monoclinic Zn2OTe (space group P21, monoclinic) was studied in r2SCAN+rVV10, where its net magnetization equals 0.0 Bohr magnetons per atom.

rhombohedral Al4Si2C5 (space group R-3m, rhombohedral) was studied in r2SCAN+rVV10, where its calculated electronic band gap equals 1.3 eV.

monoclinic Tc(NH3)2O(OH)2 (space group C2, monoclinic) was studied in HSE06, where its calculated minimum direct band gap equals 2.60 eV.

orthorhombic HfO(C2O4) (space group Pnna, orthorhombic) was studied in r2SCAN+rVV10, where its density ρ equals 4.98 g/cm³, its E_compound − E_competing phases equals 115 meV per atom and its cohesive energy Ec equals 6.66 eV per atom.

MgNi3Pd4 (space group P4/mmm) was studied in r²SCAN, where its density ρ equals 9.66 g/cm³, its cohesive energy Ec equals 4.21 eV per atom and its density of states at the Fermi level equals 0.893 per eV per atom.

Within r²SCAN, vacancy-ordered double perovskite cesium hexachlorostannate(IV) is found to have a net magnetization of 0.0 Bohr magnetons per atom.

Within HSE06, Mg12Bi7Sb (space group R-3) is found to have a calculated minimum direct band gap of 0.79 eV.

Within r2SCAN+U, MgMn3O4 (space group P63mc) is found to have a μ₀M (noncollinearity allowed) of 0.00 T and a net moment per magnetic atom from an unconstrained noncollinear calculation of 0.00 μB.

Within r²SCAN, tetragonal W2Ge (tungsten germanide) (space group I4/mmm, tetragonal) is found to have a density ρ of 15.91 g/cm³, an E_compound − E_competing phases of 335 meV per atom, a cohesive energy Ec of 6.27 eV per atom and a density of states at the Fermi level of 0.74 per eV per atom.

Within r²SCAN, hexagonal trizinc dinitride (Zn3N2) (space group P63/mmc, hexagonal) (spin-unpolarized) is found to have a density ρ of 6.40 g/cm³, a cohesive energy Ec of 2.81 eV per atom and a density of states at the Fermi level of 0.004 per eV per atom. In experiments on Zn3N2 (cubic D5_3 type, Ia-3), the density is 6.22 g/cm³.

Within r²SCAN, triclinic Ba2PdMoTe4 (barium palladium molybdenum telluride) (space group P1, triclinic) is found to have a net magnetization of 0.0 Bohr magnetons per atom.

Within r2SCAN+U, monoclinic BaCo2GeO6 (space group P21, monoclinic) is found to have a V/N of 17 Å³/atom.

Within HSE06, monoclinic CsScS2 (cesium scandium sulfide) (space group C2/c, monoclinic) is found to have a calculated minimum direct band gap of 3.79 eV, a density ρ of 2.69 g/cm³ and an E_compound − E_competing phases of 86 meV per atom.

Within PBEsol+DMFT at 600 K, tetragonal Mg15Ni7Al8O15 (magnesium nickel aluminum oxide) (space group P4/mmm, tetragonal) (double counting: following, bands: pbesol, kelvin: 600) is found to have a magnetic-ion share of the DMFT DOS at the gap edge where that share is smaller (0 if gapless or if a wide band sets the gap) of 0.00 %.

Within HSE06, tetragonal SrCu2O2 (strontium copper oxide) (space group I41/amd, tetragonal) is found to have a calculated electronic band gap of 3.1 eV. As measured, it has a band gap of 3.3 eV (tetragonal, direct).

orthorhombic FePtSi (iron platinum silicide) (space group Pnma, orthorhombic) was studied in r²SCAN, where its modulus of elasticity in shear equals 59 GPa and its Young's modulus equals 157 GPa.